Simulation summary

| compound | space group | system | theory | remark | magnetic moment per atom [μB per atom] |
|---|---|---|---|---|---|
| Sr2MnTeO6 | #87 | (100)-oriented surface, 8.4 Å thick | DFT-HSE06 | not the ground state | 0.37 |
| Rb2ReI6 | Fm-3m | (111) surface, 13.0 Å film | DFT-HSE06 | not the ground state | 0.33 |